First-principles data

r²SCAN gives a vanadium dopant on a Ba site in rhombohedral barium titanate (remark: this charge state isn't settled) a d<sub>NN</sub>(V–O) at q = +3 of 1.80 angstrom, a V displacement from the ideal lattice site, charge state +3 of 1.16 angstrom, a d<sub>NN</sub>(V–O) at q = +2 of 1.86 angstrom, a V displacement from the ideal lattice site, charge state +2 of 1.20 angstrom, a d<sub>NN</sub>(V–O) at q = +1 of 1.97 angstrom and a V displacement from the ideal lattice site, charge state +1 of 1.07 angstrom. DD-RSH-CAM gives a vanadium dopant on a Dy site in Dy<sub>2</sub>O<sub>3</sub> (dysprosium oxide) (space group Ia-3, #206) (on the 24d site with 6 O neighbours at a mean 2.28 Å) a d<sub>NN</sub>(V–O) at q = +2 of 1.73 angstrom, a V displacement from the ideal lattice site, charge state +2 of 0.22 angstrom, a d<sub>NN</sub>(V–O) at q = +1 of 1.85 angstrom, a V displacement from the ideal lattice site, charge state +1 of 0.06 angstrom, a d<sub>NN</sub>(V–O) at q = 0 of 2.04 angstrom and a V displacement from the ideal lattice site, charge state 0 of 0.01 angstrom.